| compound | symmetry | functional | formation energy [eV atom⁻¹] |
|---|---|---|---|
| orthorhombic ordered Ga0.4In0.6As0.6Sb0.4 | Imm2, no. 44 | HSE06 | -0.29 |